Simulation summary

Compound & Space group & System & Method & Bader charge of Be [e] & Magnetic moment of Be [μB] & Relaxation volume [Å³] & Shortest Be-Si distance [Å] & Shortest Be-Nb distance [Å] \\
\hline
niobium disilicide & No. 180 & interstitial Be (Be_{i}) & r²SCAN & 1.31 & 0 & 9.1 & 2.05 & 2.62 \\